Simulation summary

Formula  Symmetry  System  Theory  Share of the ballistic conductance carried by surface states (over 75% of their weight within 5 Å of the surface) [%]
IrAl  Pm-3m  free-standing 4.02 nm thick (110) film, 19 atomic layers, 300 K, current along [001], by projection on atomic spheres  DFT-r2SCAN  25